Simulation summary

[GW (G₀W₀@HSE06)] LiY2AuO2Te2 (space group P-4m2), +2.4% uniaxial strain along [100]: theoretical E_gap = 1.65 eV
[r2SCAN] MgHg3S2Se2 (space group R-3m), at the lattice parameters of MgPb3S2Se2: theoretical E_gap = 0.00 eV
[r2SCAN] Zr8LiPdAg2 (space group I4/mmm), +4.5% shear deformation between [100] and [001]: electronic DOS in a window of about ±0.4 eV centered on the Fermi energy = 0.676 states/eV per atom, total energy per atom referenced to zero strain = 7.693 meV/atom, shear stress = 2.670 GPa
[HSE06] Ti2Ni (space group I4/mmm) (remark: without LO-TO splitting): highest Γ-point phonon frequency = 328 cm⁻¹
[WC] SrAgIn2Ge (space group I4mm): electronic DOS in a window of about ±0.2 eV centered on the Fermi energy = 0.246 states/eV per atom
[r2SCAN+D3(BJ)] Bi3SbSe4Te2 (space group Cm): theoretical E_gap = 0.52 eV
[BLYP] Ta2Nb4C3 (space group P-3m1): theoretical E_gap = 0.00 eV
[DD-RSH-CAM] LuTaO4 (space group P2/c), +2.4% uniaxial strain along [010]: theoretical minimum direct energy gap = 7.422 eV
[MACE-MPA-0 (machine-learned potential)] LaTi2PdIr (space group I4mm): V/N = 20.8 Å3/atom
[PBEsol] NaInTe2 (space group P-3m1): second-order elastic constant C13 = 16.73 GPa, second-order elastic constant C33 = 47.55 GPa, second-order elastic constant C44 = 12.56 GPa, ν_VRH = 0.297, polycrystalline longitudinal sound velocity = 3.073 km/s, isotropic aggregate V_S = 1.652 km/s
[PBEsol on HSE06 bands + spin-orbit coupling] MgCdZnS3 (space group P3m1): electron mobility averaged over all directions at 300 K = 300.2 cm² V⁻¹ s⁻¹, in-plane (basal) electron mobility at 300 K = 302.6 cm² V⁻¹ s⁻¹, μ_e along c at 300 K = 295.4 cm² V⁻¹ s⁻¹, average electron mobility in the strained plane at 300 K = 302.6 cm² V⁻¹ s⁻¹, out-of-plane electron mobility at 300 K under in-plane strain = 295.4 cm² V⁻¹ s⁻¹, isotropically averaged hole mobility (T = 300 K) = 15.60 cm² V⁻¹ s⁻¹
[PET-OMat-S (machine-learned potential)] Pb2FeWO6 (space group Fm-3m): lowest zone-center optical phonon frequency (negative if imaginary) = -139.1 cm⁻¹
[PBEsol] Ni3CuSn2 (space group P6/mmm): lowest zone-center optical phonon frequency (negative if imaginary) = 62.58 cm⁻¹, phonon contribution to the basal-plane electrical resistivity at 300 K = 14.80 μΩ·cm, phonon resistivity ρ_ph parallel to c at T = 300 K = 3.808 μΩ·cm, electron-phonon mass enhancement parameter λ = 0.131, electron mean free path at 300 K = 21.64 nm
[r2SCAN+D3(BJ)] Ga7AlS8 (space group P3m1): unit-cell parameter a = 3.576 angstrom, c = 31.13 angstrom, density ρ = 3.716 g/cm³, mean nearest-neighbour distance = 2.323 angstrom, shortest S nearest-neighbour distance = 2.306 angstrom, distance from S to its farthest first-shell neighbor = 2.330 angstrom
[r2SCAN] Ag3Cu (space group P4/mmm) (remark: doubtful): average Fermi velocity = 10.50 10⁵ m/s
[r2SCAN+rVV10] Fr2Mn2BrCl5 (space group Amm2), +1.6% [100] uniaxial strain (remark: not the ground state): magnetic moment per atom = 1.00 Bohr magnetons per atom
[HSE06] HgZn3S4 (space group Cm), at 2 GPa: lowest zone-center optical phonon frequency (negative if imaginary) = 34.32 cm⁻¹
[AM05] NiAgCu3 (space group Imm2), -3% biaxial strain in the (001) plane: electronic DOS in a window of about ±0.2 eV centered on the Fermi energy = 0.469 states/eV per atom
[LDA] Y2Pt3AuAl2 (space group P3m1): V/N = 18.2 Å3/atom
[LDA] antiperovskite Sc3AlC (space group Pm-3m) (remark: doubtful: the average over energy may be far from the value at the Fermi level itself, and can even change the other way): electronic DOS in a window of about ±0.4 eV centered on the Fermi energy = 0.486 states/eV per atom
[SOGGA] Sn5SSe3Te (space group I4mm): V/N = 26.4 Å3/atom
[N12] Na2Mg2AsSb (space group P4mm): V/N = 24.1 Å3/atom
[PBEsol] ZnHfF6 (space group R-3): m_e* = 0.58 m0
[HISS] Mg4Mn4Si3Ge (space group I4mm), +1% [110] uniaxial strain (remark: not the ground state): electronic DOS in a window of about ±0.4 eV centered on the Fermi energy = 0.235 states/eV per atom, spin polarisation in the vicinity of the Fermi level = -16.63 %, largest atomic spin magnetic moment = 4.354 μ_B
[LDA] WVN2 (space group P-6): electronic DOS in a window of about ±0.4 eV centered on the Fermi energy = 0.465 states/eV per atom
[rVV10] P4SeS (space group P-1): G_Hill = 16.33 GPa, Young's modulus (Voigt–Reuss–Hill average) = 39.97 GPa, highest Γ-point phonon frequency of the simulation cell = 482.6 cm⁻¹, energy relative to the composition-weighted average of P2Se and P2S in their C2/m forms = -1.750 meV/atom, ν_VRH = 0.224
[HSE06] Sr3AsP (space group P3m1) (remark: doubtful: it includes the strain energy of another functional's geometry): energy relative to the composition-weighted average of Sr3P2 and Sr3As2 in their P-3m1 forms = 2.620 meV/atom
[r2SCAN+D4] NaCl-type indium(II) selenide: V/N = 24.9 Å3/atom
[r2SCAN] Y4O (space group Pm-3m): density ρ = 5.044 g/cm³, mean nearest-neighbour distance = 2.688 angstrom, unit-cell parameter a = 4.964 angstrom, first-shell ⟨d⟩ at the Y site = 3.168 angstrom
[PBEsol+D3(BJ)] H2GaCl5 (space group P1): V/N = 21.3 Å3/atom
[LDA] NiCuIn4 (space group P4/mmm), at 3 GPa: electronic DOS in a window of about ±0.2 eV centered on the Fermi energy = 0.346 states/eV per atom
[PBEsol+D3(BJ)] diindium trisulfide (In2S3) (space group Imm2), -1% [100] uniaxial strain: total energy per atom referenced to zero strain = 0.564 meV/atom, tension-positive uniaxial stress = -0.617 GPa